Computed values

| compound | theory | result |
|---|---|---|
| dissociation of adsorbed CH₃C(O)CHCHCHC into adsorbed CH₃C(O)CHCCHC and H on Ru(0001) | rev-vdW-DF2 | TS C···H distance (bond cleavage) 1.58 Å; magnitude of the TS imaginary frequency with the slab atoms held fixed 834 cm⁻¹; net Bader charge of the adsorbate at the transition state -1.15 e; ZPE correction to the forward barrier -0.17 eV |
| reaction CH₂C(O)CHC(CH)O* + O* → CH₂C(O)CHC(C)O* + OH* on the Mo(321) surface | rev-vdW-DF2 | TS C···H distance (bond cleavage) 1.50 Å; H-O separation at the saddle point for the nascent bond 1.27 Å; magnitude of the TS imaginary frequency with the slab atoms held fixed 1498 cm⁻¹; net Bader charge of the adsorbate at the transition state -3.17 e; ZPE correction to the forward barrier -0.10 eV |
| the reaction CH3C(O)CHCCHCH* + O* → CH3C(O)CHCCHC* + OH* on Ir(111) | rev-vdW-DF2 | TS C···H distance (bond cleavage) 1.41 Å; H-O separation at the saddle point for the nascent bond 1.24 Å; magnitude of the TS imaginary frequency with the slab atoms held fixed 1580 cm⁻¹; net Bader charge of the adsorbate at the transition state -1.23 e; ZPE correction to the forward barrier -0.16 eV |
| the reaction CH2CHCO* + O* → CHCHCO* + OH* on Co(0001) | rev-vdW-DF2 | TS C···H distance (bond cleavage) 1.48 Å; H-O separation at the saddle point for the nascent bond 1.27 Å; magnitude of the TS imaginary frequency with the slab atoms held fixed 1542 cm⁻¹; net Bader charge of the adsorbate at the transition state -1.68 e; ZPE correction to the forward barrier -0.13 eV |
| reaction CCHCHCCCHO* + O* → CCHCHCCCO* + OH* on the Rh(211) surface | rev-vdW-DF2 | TS C···H distance (bond cleavage) 1.47 Å; H-O separation at the saddle point for the nascent bond 1.16 Å; magnitude of the TS imaginary frequency with the slab atoms held fixed 1173 cm⁻¹; net Bader charge of the adsorbate at the transition state -1.49 e; ZPE correction to the forward barrier -0.19 eV |